Within HISS, Al on In's site near the interface of amorphous HfO2 on amorphous In3GaZn2O8 (1.5 Å into the amorphous In3GaZn2O8 from interface 1) (remark: one site in one model; a metastable level in HSE06; includes a wider rearrangement of the stack; the same calculation in HSE06 missed its lab check) is found to have an ε(+2/+1) − E_VBM, a-In3GaZn2O8 of 1.67 eV.